Computed values

PET-OMat-S (machine-learned potential) predicts that Al6 Co1 Ni1 Pt2 (space group Pm) ((001)-plane biaxial strain: +4.5%) has an energy relative to the unstrained cell of 43.45 meV/atom and a mean in-plane stress, positive in tension of 9.766 GPa.
DFT-r2SCAN predicts that FeSi-type RuSi (space group P213) (+1.5% biaxial strain in the (111) plane) has an energy relative to the unstrained cell of 8.310 meV/atom and a mean in-plane stress, positive in tension of 6.669 GPa.
PET-OMAD-S (machine-learned potential) gives In6N5As (space group P31m) (-2.4% uniaxial strain along [11-20]) an energy relative to the unstrained cell of 3.939 meV/atom and a uniaxial stress, positive in tension of -2.957 GPa.
PET-OMAD-S (machine-learned potential) predicts that As1 B4 Ga1 Sb4 (space group Cm) ((001)-plane biaxial strain: -1.2%) has an energy relative to the unstrained cell of 3.131 meV/atom and a mean in-plane stress, positive in tension of -2.255 GPa.